Simulation summary

We ran DD-RSH-CAM on a B interstitial in gallium aluminum phosphide Ga3AlP4 (P-43m, #215) (ordered alloy) and found that its B–P nearest-neighbour bond length for charge +3 is 1.96 angstrom, its B–P nearest-neighbour bond length for charge +1 is 1.88 angstrom, its B–P nearest-neighbour bond length for charge 0 is 1.88 angstrom and its B–P nearest-neighbour bond length for charge -1 is 1.83 angstrom.